Simulation summary

Within r2SCAN+D3(BJ), a neutral tellurium monovacancy (next to 2 Hf and 1 Ta) in TaHf₂Se₃Te₃ (Cm) (27 atoms per supercell, pure elements as reference) is found to have a formation energy of 2.9 eV.